DFT results

We ran DFT-r2SCAN on MnAu2Zn2 (space group C2/m) and found that its partial DOS of Mn 3d states at E_F per eV and Mn atom is 0.26, its partial DOS of Au 5d states at E_F per eV and Au atom is 0.040 and its partial DOS of Zn 3d states at E_F per eV and Zn atom is 0.004.

When AgMg3Sc2 (space group No. 25) is calculated with DFT-r2SCAN, the partial DOS of Sc 3d states at E_F per eV and Sc atom is 1.54 and the partial DOS of Ag 4d states at E_F per eV and Ag atom is 0.063.

When Ba3Sr2Ca2 (space group C2/m) is calculated with DFT-r2SCAN, the partial DOS of Ba 5d states at E_F per eV and Ba atom is 0.64, the partial DOS of Sr 4d states at E_F per eV and Sr atom is 0.44 and the partial DOS of Ca 3d states at E_F per eV and Ca atom is 0.32.

When InAgPtZr (space group No. 216) is calculated with DFT-r2SCAN, the partial DOS of Zr 4d states at E_F per eV and Zr atom is 0.71, the partial DOS of Pt 5d states at E_F per eV and Pt atom is 0.18, the partial DOS of Ag 4d states at E_F per eV and Ag atom is 0.075, the partial DOS of In 5s states at E_F per eV and In atom is 0.011 and the partial DOS of In 5p states at E_F per eV and In atom is 0.22.

We ran r²SCAN+rVV10 on ZrY3Sb4 (space group No. 13) and found that its partial DOS of Y 4d states at E_F per eV and Y atom is 0.31, its partial DOS of Zr 4d states at E_F per eV and Zr atom is 0.96, its partial DOS of Sb 5s states at E_F per eV and Sb atom is 0.003 and its partial DOS of Sb 5p states at E_F per eV and Sb atom is 0.10.

We ran DFT-r2SCAN on ScCeSi (space group No. 139) and found that its partial DOS of Ce 5d states at E_F per eV and Ce atom is 0.72, its partial DOS of Ce 4f states at E_F per eV and Ce atom is 1.23, its partial DOS of Sc 3d states at E_F per eV and Sc atom is 0.84 and its partial DOS of Si 3p states at E_F per eV and Si atom is 0.097.

When NbRh3Sr8O16 (space group No. 121) is calculated with DFT-r2SCAN, the partial DOS of Sr 4d states at E_F per eV and Sr atom is 0.024, the partial DOS of Rh 4d states at E_F per eV and Rh atom is 1.20, the partial DOS of Nb 4d states at E_F per eV and Nb atom is 0.013 and the partial DOS of O 2p states at E_F per eV and O atom is 0.15.

When La5Sn2C2 (space group Pbam) is calculated with DFT-r2SCAN, the partial DOS of La 5d states at E_F per eV and La atom is 0.36, the partial DOS of La 4f states at E_F per eV and La atom is 0.042, the partial DOS of Sn 5s states at E_F per eV and Sn atom is 0.002, the partial DOS of Sn 5p states at E_F per eV and Sn atom is 0.089 and the partial DOS of C 2p states at E_F per eV and C atom is 0.084.